DFT results

## CsMnFeP2 (space group Cmme), transition: Néel
r2SCAN linear response, Monte Carlo results
linear-response Néel temperature TN: 446 K

## RbCuCl2F (space group I4/mcm), transition: Néel
r2SCAN linear response, Monte Carlo results
linear-response Néel temperature TN: 156 K

## CsFeO2 (space group P2_12_12_1), transition: Néel
r2SCAN linear response, Monte Carlo results
linear-response Néel temperature TN: 1054 K

## Rb2NiPdF6 (space group P4/mmm), transition: Néel
r2SCAN+U linear response, Monte Carlo results
linear-response Néel temperature TN: 433 K

## CaFe2Se4 (space group P4/nbm)
r2SCAN linear response, Monte Carlo results
linear-response Néel temperature TN: 656 K

## K2MoCl6 (space group C2/m)
r2SCAN linear response, Monte Carlo results
linear-response Néel temperature TN: 25 K

## KMn3AsSe2 (space group Immm), transition: Néel
r2SCAN linear response, Monte Carlo results
linear-response Néel temperature TN: 490 K

## NaAgMnTe2 (space group Fdd2), transition: Néel
r2SCAN linear response, Monte Carlo results
linear-response Néel temperature TN: 165 K

## FeIr (space group Pm-3m), transition: Néel
PBE linear response, Monte Carlo results
linear-response Néel temperature TN: 871 K

## MnNbAsO2 (space group Ama2), transition: Néel
PBE+U linear response, Monte Carlo results
linear-response Néel temperature TN: 277 K

## TlPdF3 (space group Pm-3m)
r2SCAN linear response, Monte Carlo results
linear-response Néel temperature TN: 771 K

## K2Ca2CuO2(CO3)2 (space group Fmmm)
r2SCAN linear response, Monte Carlo results
linear-response Néel temperature TN: 195 K

## rhombohedral perovskite LaCrO3
r2SCAN linear response, Monte Carlo results
linear-response Néel temperature TN: 231 K
experiment: LaCrO3 (orthorhombic distorted perovskite, Pnma): Néel temperature 291 K

## Ca2FeN2 (space group C2/m)
r2SCAN linear response, Monte Carlo results
linear-response Néel temperature TN: 104 K

## LiCu3O4 (space group Cmmm)
r2SCAN linear response, Monte Carlo results
linear-response Néel temperature TN: 278 K

## K3Fe2Te4F (space group Imm2)
r2SCAN linear response, Monte Carlo results
linear-response Néel temperature TN: 513 K